r²SCAN+rVV10 run on BP (boron phosphide), nanosheet finished: conduction band minimum below the vacuum level = 4.16 eV
DFT-PBEsol run on InGaSe₂, nanosheet (remark: doubtful) finished: conduction band minimum below the vacuum level = 4.44 eV
DFT-PBEsol run on InSb₃Se₆, nanosheet (remark: doubtful) finished: conduction band minimum below the vacuum level = 4.74 eV
WC run on Mg2PBr, sheet (remark: doubtful) finished: conduction band minimum below the vacuum level = 3.41 eV
DFT-PBEsol run on ScFeCl6, sheet, -1% biaxial strain in its plane finished: conduction band minimum below the vacuum level = 6.62 eV
HSE06@PBE run on W₂MoS₅Se, nanosheet, εxx = +1%, other strain components zero, x ∥ shortest lattice vector (remark: doubtful) finished: conduction band minimum below the vacuum level = 3.75 eV
rSCAN run on GaSbSe2Te, sheet, +4.5% biaxial strain in its plane (remark: doubtful) finished: conduction band minimum below the vacuum level = 5.61 eV
DFT (LDA) run on SnAsSe₃, nanosheet finished: conduction band minimum below the vacuum level = 4.65 eV
HSE06@PBE run on Pb₂SSe, nanosheet, in-plane uniaxial ε = +1%, ⊥ shortest lattice translation (remark: doubtful) finished: conduction band minimum below the vacuum level = 2.90 eV
PBE+D3 run on HgGeBr5Cl, sheet (remark: doubtful) finished: conduction band minimum below the vacuum level = 5.27 eV
HSE06@PBE run on Ga4SeS3, sheet (remark: doubtful) finished: conduction band minimum below the vacuum level = 3.50 eV
DFT (LDA) run on SnSb2Te4, sheet, +3% uniaxial strain in its plane, at right angles to a shortest lattice vector finished: conduction band minimum below the vacuum level = 4.74 eV
DFT-PBE run on MgSc₂Se₄ (magnesium scandium selenide), nanosheet finished: conduction band minimum below the vacuum level = 4.22 eV
DFT (LDA) run on MoWTe₄, nanosheet finished: conduction band minimum below the vacuum level = 3.86 eV
DFT-r2SCAN run on W3S4Se2, sheet, +1.2% biaxial strain in its plane (remark: doubtful) finished: conduction band minimum below the vacuum level = 3.84 eV
HSEsol run on GeSnS₂Se₂, nanosheet, εxx = +2.4%, other strain components zero, x ∥ shortest lattice vector finished: conduction band minimum below the vacuum level = 5.58 eV
DFT-PBEsol run on GeSe (germanium selenide), nanosheet finished: conduction band minimum below the vacuum level = 3.44 eV
DFT-r2SCAN run on Al₂SeS, nanosheet, under an in-plane biaxial strain of +1% finished: conduction band minimum below the vacuum level = 3.87 eV
DFT-PBE run on GaS, sheet finished: conduction band minimum below the vacuum level = 3.94 eV
revPBE run on Ge₂SSe, nanosheet, under an in-plane biaxial strain of +1.2% (remark: doubtful: it relaxed to a cell whose proportions differ from the given one's by over 8%) finished: conduction band minimum below the vacuum level = 3.25 eV
HSE06@PBE run on MoSe2, sheet, -1% biaxial strain in its plane finished: conduction band minimum below the vacuum level = 3.37 eV
rev-vdW-DF2 run on GaTe (gallium telluride), nanosheet finished: conduction band minimum below the vacuum level = 3.99 eV
HSE06@PBE run on In₃GaSe₃S, nanosheet, under an in-plane biaxial strain of +2.4% finished: conduction band minimum below the vacuum level = 4.20 eV
WC run on GeBiSbTe₄, nanosheet (remark: doubtful) finished: conduction band minimum below the vacuum level = 4.27 eV
DFT-PBE run on BiSb₃Se₂Te₄, nanosheet finished: conduction band minimum below the vacuum level = 4.29 eV
AM05 run on HfSn₃S₇Se, nanosheet, with the lattice vectors of TiSn₃S₇Se finished: conduction band minimum below the vacuum level = 5.77 eV
DFT-PBE run on Bi₂InSbTe₆, nanosheet, under an in-plane biaxial strain of +0.5% (remark: doubtful) finished: conduction band minimum below the vacuum level = 4.87 eV
DFT-r2SCAN run on La₂GeBr₂, nanosheet finished: conduction band minimum below the vacuum level = 4.19 eV
DFT-r2SCAN run on Bi₂Te₃ (bismuth telluride), nanosheet finished: conduction band minimum below the vacuum level = 4.40 eV
LAK run on Mo₂SSe₃, nanosheet (remark: doubtful) finished: conduction band minimum below the vacuum level = 3.66 eV
LDA+U run on CrMoO₆, nanosheet, under an in-plane biaxial strain of -0.5% (remark: doubtful) finished: conduction band minimum below the vacuum level = 7.66 eV
HSE06@PBE run on Sb4Se3Te3, sheet, +1.5% uniaxial strain along a shortest lattice vector finished: conduction band minimum below the vacuum level = 4.57 eV